Simulation summary

When a (001)-oriented surface of tetragonal InAs [P4_2/mnm, No. 136] (8.6 Å thick) is calculated with PBEsol, the conduction band minimum below the vacuum level is 4.36 eV. Measurements on InAs (zincblende, F-43m) find an electron affinity of 4.9 eV (298 K).